Simulation summary

At the r2SCAN level, Si on Hf's site next to interstitial O in monoclinic HfO2 (P21/c) (charge +1, at a 3-fold site of O, C1 symmetry, atom: the defect's O, with 1 O, 1 Si and 1 Hf as neighbours) shows an on-site force constant along the stiffest axis (all other atoms fixed) of 35.3 eV/Å², a middle eigenvalue of the on-site force-constant matrix with all other atoms held fixed of 15.1 eV/Å² and an on-site IFC (softest axis, other atoms fixed) of 4.17 eV/Å².